We ran DFT (r2SCAN) on Sr₂Mg₆Ge₃ [P6̄2m] and found that its permittivity at 633 nm (ε1) is 9.0 and its permittivity at 633 nm (ε2) is 16.
When LaPd3Zn9 [C2/m] is calculated with DFT (r2SCAN), the width of hyperbolic range is 0.00 eV and the mean interband ε2 from 800 to 2500 nm is 58.
When LaPdIn [P-62m] is calculated with DFT (r2SCAN), the resistivity times mean free path along worst axis is 25.0 ×10⁻¹⁶ Ω m².
When CsCdTiCl₆ [C2] is calculated with r2SCAN+U+rVV10, the net moment is 0.00 μB/atom.